Simulation summary

When the band of the Si-O stretch of OH bonded to Hf and Si (mixed with the motion of the slab's own bonds; one mode per cell) at the reacting site after the step O-H* + Hf(OMe)4 → O-Hf(OMe)3* + MeOH on α-cristobalite SiO2(101) slab bearing 4.9 single silanols (≡Si-OH) per square nanometer of surface (cell covering 1.6 square nanometres) is calculated with r2SCAN+rVV10 (remark: the product may have lower forms), the mean length of the stretching bonds is 1.665 Å, the Cartesian force constant between the bond's two atoms (along the bond) is 20.2 eV/Å² and the share of the named motion in the band is 67 %.

We ran rev-vdW-DF2 on the band of the Si-Si stretch of SiH3 bonded to Si (mixed with the motion of the slab's own bonds; one mode per cell) at the reacting site after the step Si2H6(g) → SiH3* + SiH3* (at neighbouring atoms of two dimers in one row (bare Si and bare Ge)) on otherwise H-covered Si(001)-2×1 (2.4 nm² cell) (remark: the product may have lower forms) and found that its mean length of the stretching bonds is 2.359 Å.